Within HSE06 on r2SCAN geometries, an O atom (bonded to 3 In and 1 Ga; 2.72 Å from the defect) at an O vacancy holding one H (charge -1; as H on metal; the missing O was bonded to 1 In, 1 Ga and 1 Zn; nearest metals Ga at 1.8 Å, Zn at 2.1 Å, In at 2.3 Å, Zn at 2.9 Å and Zn at 3.2 Å) in low-density a-InGaZnO4 (ρ = 5.24 g/cm³) (remark: such values missed their lab check; a learned potential made the glass; it may ionize in a larger cell; metals trap two of the electrons, and in HSE06 such forms are almost never as stable as charge +1) is found to have a ¹⁷O C_Q of 3.89 MHz.
Within LAK on r2SCAN geometries, an O atom (bonded to 2 In, 1 Ga and 1 Zn; 3.69 Å from the defect) at interstitial H (charge -1; as a hydroxyl; nearest metals In at 2.7 Å, In at 2.8 Å, In at 2.9 Å, In at 3.0 Å and Zn at 3.1 Å) in amorphous indium gallium zinc oxide with an atomic ratio of In:Ga:Zn = 3:1:1 (remark: such values missed their lab check; a learned potential made the glass; metals trap two of the electrons, and in HSE06 such forms are almost never as stable as charge +1; includes a lasting rearrangement of the glass) is found to have a ¹⁷O C_Q of -3.40 MHz.
Within r2SCAN meta-GGA, an O atom (bonded to 1 In and 2 Ga; 3.32 Å from the defect) (the lower in coupling of 2 such) at an O vacancy (charge +2; the missing O was bonded to 2 In and 1 Ga; nearest metals In at 2.1 Å, In at 2.7 Å, Ga at 3.0 Å, Ga at 3.1 Å and Ga at 3.2 Å) in amorphous In-Ga mixed oxide with a molar In-to-Ga ratio of 1:1 (remark: such values missed their lab check; a learned potential made the glass; includes a lasting rearrangement of the glass) is found to have a ¹⁷O C_Q of 3.09 MHz and a quadrupolar asymmetry parameter ηQ of 0.76.
An O atom (bonded to 4 Zn; 2.70 Å from the defect) at interstitial H (charge -1; as H on metal; nearest metals Zn at 1.7 Å, In at 2.1 Å, Zn at 2.3 Å, Ga at 2.6 Å and In at 3.2 Å) in amorphous indium gallium zinc oxide with an atomic ratio of In:Ga:Zn = 1:1:2 was studied in HSE06 on r2SCAN geometries (remark: such values missed their lab check; a learned potential made the glass; usually not the lowest form at this charge), where its ¹⁷O C_Q equals -2.30 MHz.
Within r2SCAN meta-GGA, an O atom (neighbours Ga at 1.80 Å (which has 4 O), In at 2.15 Å (5 O), In at 2.19 Å (5 O); 2.53 Å from the defect) at an O vacancy holding one H (charge +1; as H on metal; the missing O was bonded to 1 In, 2 Ga and 1 Zn; nearest metals Ga at 1.8 Å, Zn at 2.0 Å, Ga at 2.3 Å, In at 2.6 Å and In at 3.3 Å) in amorphous indium gallium zinc oxide with an atomic ratio of In:Ga:Zn = 2:1:3 (remark: such values missed their lab check; a learned potential made the glass) is found to have a ¹⁷O C_Q of 5.61 MHz and a quadrupolar asymmetry parameter ηQ of 0.47.
An O atom (bonded to 2 In, 1 Ga and 1 Zn; to 1 In and 3 Zn without the defect; 3.54 Å from the defect) at interstitial H (charge -1; as a hydroxyl; nearest metals Ga at 2.3 Å, In at 2.7 Å, In at 2.7 Å, Zn at 3.1 Å and In at 3.2 Å) in amorphous indium gallium zinc oxide with an atomic ratio of In:Ga:Zn = 3:1:2 was studied in r2SCAN meta-GGA (remark: such values missed their lab check; a learned potential made the glass; metals trap two of the electrons, and in HSE06 such forms are almost never as stable as charge +1; includes a lasting rearrangement of the glass), where its ¹⁷O C_Q equals 1.91 MHz and its quadrupolar asymmetry parameter ηQ equals 0.76.
Within HSE06 on r2SCAN geometries, an O atom (bonded to 3 In and 1 Ga; 3.39 Å from the defect) at an O vacancy holding one H (charge +1; as H on metal; the missing O was bonded to 2 In and 1 Ga; nearest metals Ga at 1.9 Å, In at 2.2 Å, In at 2.4 Å, Ga at 3.0 Å and Ga at 3.4 Å) in amorphous In-Ga mixed oxide with a molar In-to-Ga ratio of 1:2 (remark: such values missed their lab check; a learned potential made the glass; the sign means little, as η is near 1) is found to have a ¹⁷O C_Q of -2.51 MHz.
Within HSE06 on r2SCAN geometries, an O atom (of a hydroxyl; neighbours In at 2.24 Å (which has 6 O), In at 2.27 Å (6 O); H at 0.985 Å; 0.99 Å from the defect) at interstitial H (charge -1; as a hydroxyl; nearest metals In at 2.6 Å, In at 2.7 Å, In at 3.0 Å, In at 3.1 Å and In at 3.2 Å) in In2O3 (amorphous) (remark: such values missed their lab check; a learned potential made the glass; it may ionize in a larger cell; metals trap two of the electrons, and in HSE06 such forms are almost never as stable as charge +1; includes a lasting rearrangement of the glass) is found to have a ¹⁷O C_Q of -5.22 MHz and a quadrupolar asymmetry parameter ηQ of 0.55.
Within HSE06 on r2SCAN geometries, an O atom (bonded to 2 Ga and 1 Zn at 1.86 to 1.95 Å) in amorphous Ga-Zn mixed oxide with a molar Ga-to-Zn ratio of 5:1 (quenched sample no. 1, free of defects) (remark: such values missed their lab check; a learned potential made the glass) is found to have a ¹⁷O C_Q of 4.52 MHz.
An O atom (bonded to 3 In and 1 Zn at 2.02 to 2.30 Å) in amorphous In-Ga-Zn oxide (In:Ga:Zn = 3:2:1) (defect-free, quenched sample 1) was studied in HSE06 on r2SCAN geometries (remark: such values missed their lab check; a learned potential made the glass; the sign means little, as η is near 1), where its ¹⁷O C_Q equals 2.21 MHz.
Within r2SCAN meta-GGA, an O atom (bonded to 3 In and 1 Zn at 1.97 to 2.31 Å) in amorphous indium gallium zinc oxide with an atomic ratio of In:Ga:Zn = 5:1:3 (quenched sample no. 3, free of defects) (remark: such values missed their lab check; a learned potential made the glass) is found to have a ¹⁷O C_Q of -1.72 MHz and a quadrupolar asymmetry parameter ηQ of 0.51.
Within r2SCAN meta-GGA, an O atom (bonded to 1 In, 1 Ga and 1 Zn at 1.84 to 2.06 Å) in amorphous indium gallium zinc oxide with an atomic ratio of In:Ga:Zn = 2:1:1 (quenched sample no. 7, free of defects) (remark: such values missed their lab check; a learned potential made the glass) is found to have a ¹⁷O C_Q of 6.09 MHz and a quadrupolar asymmetry parameter ηQ of 0.21.
An O atom (bonded to 3 Ga at 1.83 to 2.11 Å) in Ga2O3 (amorphous) (quenched sample no. 4, free of defects) was studied in LAK on r2SCAN geometries (remark: such values missed their lab check; a learned potential made the glass), where its ¹⁷O C_Q equals 4.80 MHz.
Within r2SCAN meta-GGA, an O atom (bonded to 2 In and 1 Zn; 2.73 Å from the defect) at interstitial H (charge +1; as a hydroxyl; nearest metals In at 2.4 Å, Zn at 2.5 Å, In at 2.6 Å, Zn at 2.9 Å and In at 3.2 Å) in amorphous In-Zn mixed oxide with a molar In-to-Zn ratio of 5:1 (remark: such values missed their lab check; a learned potential made the glass; the sign means little, as η is near 1) is found to have a ¹⁷O C_Q of -4.65 MHz and a quadrupolar asymmetry parameter ηQ of 0.95.
An O atom (bonded to 1 In and 3 Zn; 2.72 Å from the defect) at an O vacancy holding one H (charge +1; as H on metal; the missing O was bonded to 2 In and 2 Zn; nearest metals In at 2.1 Å, Zn at 2.2 Å, In at 2.5 Å, Zn at 2.7 Å and Zn at 2.7 Å) in amorphous In-Zn mixed oxide with a molar In-to-Zn ratio of 1:3 was studied in HSE06 on r2SCAN geometries (remark: such values missed their lab check; a learned potential made the glass), where its ¹⁷O C_Q equals 3.10 MHz.
An O atom (bonded to 3 Zn; 1.78 Å from the defect) at interstitial H (charge -1; as a hydroxyl; nearest metals Zn at 2.4 Å, Zn at 2.4 Å, Zn at 2.6 Å, Zn at 2.6 Å and Zn at 2.7 Å) in amorphous Ga-Zn mixed oxide with a molar Ga-to-Zn ratio of 1:5 was studied in HSE06 on r2SCAN geometries (remark: such values missed their lab check; a learned potential made the glass; metals trap two of the electrons, and in HSE06 such forms are almost never as stable as charge +1; includes a lasting rearrangement of the glass), where its ¹⁷O C_Q equals 4.49 MHz.